Within r2SCAN+rVV10, a surface W atom (bonded to 10 W, and to Se of the adsorbate; level with the adsorbate-free surface's top heavy atom; one of 3 alike) beside reacted H2Se (split into Se (on W) and 2 × H (on W)) on clean W(110) (surface coverage 0.88 nm⁻²) (remark: other products may be lower) is found to have a shortest W-W bond distance of 2.68 Å, a longest W-W bond distance of 3.34 Å and a W(surface)-Se(adsorbate) bond distance of 2.53 Å.